DFT results

Crystal & Symmetry & Theory & Computed energy band gap [eV] \\
\hline
O12 Tl3 Y5 & R-3 & HSE & 2.68 \\